First-principles data

Q: What does HSE give for Au₂BiNaRb₃Sb [No. 6]?
A: The lattice constant a is 6.475 Å, the lattice constant b is 6.686 Å, the lattice constant c is 7.023 Å, the density is 5.733 g/cm³, the mean distance to the nearest neighbour is 3.140 Å and the mean distance from Sb to its 2 nearest neighbours is 2.659 Å.

Q: What does r²SCAN give for a Na-on-Ga substitution in delafossite CuGaO₂ [No. 166] (Na doping level: 25%)?
A: The lattice constant a is 3.041 Å, the lattice constant c is 16.94 Å, the mean distance from the doped site to its 6 nearest neighbours is 2.186 Å and the change in volume per atom is 3.813 %.

Task: estimate the r²SCAN result for a Se-on-I substitution in Ac₃IO₄ [No. 123] (1 out of 4).
Answer: lattice constant a 4.250 Å, lattice constant c 10.08 Å, mean distance from the doped site to its 20 nearest neighbours 4.023 Å and change in volume per atom -2.025 %

Q: What does GGA-PBEsol give for Pt substituting for Ni (next to 4 Fe, 4 Mn and 4 Ni) in Mn2Fe2Ni3 [I4mm] (16.7% Pt) (remark: doubtful)?
A: The lattice constant a is 2.473 Å, the lattice constant c is 24.75 Å, the mean distance from the doped site to its 12 nearest neighbours is 2.545 Å and the change in volume per atom is 3.833 %.

Task: estimate the GGA-PBEsol result for ordered Ga₀.₄Al₀.₆ [No. 166].
Answer: lattice constant a 2.899 Å and lattice constant c 34.17 Å

Task: estimate the GGA-PBEsol result for Al substituting for Si in TbFe2Si2 [I4/mmm] (1 in 10) (remark: not the ground state).
Answer: lattice constant a 3.920 Å, lattice constant c 9.440 Å, mean distance from the doped site to its 5 nearest neighbours 2.369 Å and change in volume per atom 1.198 %

Q: What does r²SCAN give for Nb8V2Mo [C2/m]?
A: The lattice constant a is 15.21 Å, the lattice constant b is 4.566 Å, the lattice constant c is 5.369 Å, the density is 8.383 g/cm³, the mean distance to the nearest neighbour is 2.725 Å and the β of the conventional cell is 90.21 °.

Task: estimate the r²SCAN result for Ag substituting for Pt in PtCoO2 [R-3m] (25% Ag).
Answer: lattice constant a 2.830 Å, lattice constant c 17.99 Å, mean distance from the doped site to its 2 nearest neighbours 2.100 Å and change in volume per atom 1.690 %